the AlClF2* → AlF2* + Cl* step on the Al-terminated γ-TiAl(110) slab was studied in rev-vdW-DF2, where its Al-Cl distance in the transition state (breaking bond) equals 3.05 Å, its magnitude of the transition state's imaginary frequency (rigid slab) equals 80 cm-1, its net Bader charge on the adsorbate in the transition state equals -1.46 e and its zero-point correction to the forward barrier equals -0.02 eV.